Computed values

tetragonal Li2SnF6 (lithium hexafluorostannate) (P4_2/mnm, no. 136), T = 300 K / r2SCAN / κL along a in a single 100 nm grain 2.6 W m⁻¹ K⁻¹ / grain-interior phonon thermal conductivity parallel to b at 100 nm grain size 2.6 W m⁻¹ K⁻¹ / single-grain lattice thermal conductivity κl (c axis, 100 nm grain) 1.7 W m⁻¹ K⁻¹
monoclinic Na5TaO5 (C2/c, no. 15), T = 600 K / r2SCAN / κL along a in a single 100 nm grain 1.8 W m⁻¹ K⁻¹ / grain-interior phonon thermal conductivity parallel to b at 100 nm grain size 1.4 W m⁻¹ K⁻¹ / single-grain lattice thermal conductivity κl (c axis, 100 nm grain) 1.6 W m⁻¹ K⁻¹
SbOSe (C2), at 600 K / r2SCAN+rVV10 / κL along a in a single 100 nm grain 0.84 W m⁻¹ K⁻¹ / grain-interior phonon thermal conductivity parallel to b at 100 nm grain size 1.4 W m⁻¹ K⁻¹ / single-grain lattice thermal conductivity κl (c axis, 100 nm grain) 0.56 W m⁻¹ K⁻¹
Sr2(O2)F2 (C2/m), at 300 K / r2SCAN / κL along a in a single 100 nm grain 4.0 W m⁻¹ K⁻¹ / grain-interior phonon thermal conductivity parallel to b at 100 nm grain size 3.6 W m⁻¹ K⁻¹ / single-grain lattice thermal conductivity κl (c axis, 100 nm grain) 4.1 W m⁻¹ K⁻¹
orthorhombic BaLaGaO4 (P2_12_12_1, no. 19), T = 300 K / r2SCAN / κL along a in a single 100 nm grain 1.6 W m⁻¹ K⁻¹ / grain-interior phonon thermal conductivity parallel to b at 100 nm grain size 1.6 W m⁻¹ K⁻¹ / single-grain lattice thermal conductivity κl (c axis, 100 nm grain) 1.6 W m⁻¹ K⁻¹
monoclinic Li4RhSbO6 (C2, no. 5), T = 300 K / r2SCAN / κL along a in a single 100 nm grain 3.1 W m⁻¹ K⁻¹ / grain-interior phonon thermal conductivity parallel to b at 100 nm grain size 2.8 W m⁻¹ K⁻¹ / single-grain lattice thermal conductivity κl (c axis, 100 nm grain) 2.2 W m⁻¹ K⁻¹
Ag2FeGaO4 (P-3m1), at 600 K / r2SCAN+U / κL along a in a single 100 nm grain 6.7 W m⁻¹ K⁻¹ / grain-interior phonon thermal conductivity parallel to b at 100 nm grain size 6.7 W m⁻¹ K⁻¹ / single-grain lattice thermal conductivity κl (c axis, 100 nm grain) 7.6 W m⁻¹ K⁻¹
orthorhombic Ag2CdSiTe2Se2 (Fmm2, no. 42), T = 300 K / r2SCAN+rVV10 / κL along a in a single 100 nm grain 0.48 W m⁻¹ K⁻¹ / grain-interior phonon thermal conductivity parallel to b at 100 nm grain size 0.48 W m⁻¹ K⁻¹ / single-grain lattice thermal conductivity κl (c axis, 100 nm grain) 0.30 W m⁻¹ K⁻¹
trigonal NiPtIrO6 (P-31c, no. 163), T = 300 K / r2SCAN+U / κL along a in a single 100 nm grain 11 W m⁻¹ K⁻¹ / grain-interior phonon thermal conductivity parallel to b at 100 nm grain size 11 W m⁻¹ K⁻¹ / single-grain lattice thermal conductivity κl (c axis, 100 nm grain) 5.4 W m⁻¹ K⁻¹
orthorhombic ZnV3O8 (Iba2, no. 45), T = 600 K / r2SCAN+U / κL along a in a single 100 nm grain 1.4 W m⁻¹ K⁻¹ / grain-interior phonon thermal conductivity parallel to b at 100 nm grain size 1.4 W m⁻¹ K⁻¹ / single-grain lattice thermal conductivity κl (c axis, 100 nm grain) 1.5 W m⁻¹ K⁻¹
Nd2MgTiO6 (P21/c), at 600 K / r2SCAN / κL along a in a single 100 nm grain 2.4 W m⁻¹ K⁻¹ / grain-interior phonon thermal conductivity parallel to b at 100 nm grain size 2.0 W m⁻¹ K⁻¹ / single-grain lattice thermal conductivity κl (c axis, 100 nm grain) 2.4 W m⁻¹ K⁻¹
rhombohedral Ca2NBr (calcium nitride bromide) (R-3m, no. 166), T = 300 K / r2SCAN / κL along a in a single 100 nm grain 5.1 W m⁻¹ K⁻¹ / grain-interior phonon thermal conductivity parallel to b at 100 nm grain size 5.1 W m⁻¹ K⁻¹ / single-grain lattice thermal conductivity κl (c axis, 100 nm grain) 2.2 W m⁻¹ K⁻¹